DFT results

Within r2SCAN, Li₇AsN₄ in P4₂/nmc, #137 is found to have an ab-plane effective electron mass of 0.36 m0 and an electron effective mass along c of 1.2 m0.

α-SnMnLi₂S₄ was studied in r2SCAN, where its electron effective mass me* along the b direction equals 0.98 m0, its electron effective mass along c equals 1.0 m0 and its electron mass parallel to the a-axis equals 16 m0.